Nb<sub>4</sub>Re intermetallic (#166), (01-18)-oriented surface / r2SCAN / surface energy per unit area: 2.69 J/m2